Calculated properties

We ran r²SCAN on sulfur replacing nitrogen (next to 3 Ti and 3 V) in VTiZrN3 (P3m1, no. 156) (1 of 12 replaced) and found that its lattice parameter a is 3.108 Å, its unit cell dimension c is 7.597 Å, its avg. dopant–NN distance (6 neighbors) is 2.398 Å and its volumetric strain based on volume per atom is 5.079 %.